First-principles data

VMo7Ge4Si12 (space group No. 123); r²SCAN; net magnetic moment μ 0.0 μB per atom
OsPd11Au4Sn16 (space group No. 12); r²SCAN; net magnetic moment μ 0.0 μB per atom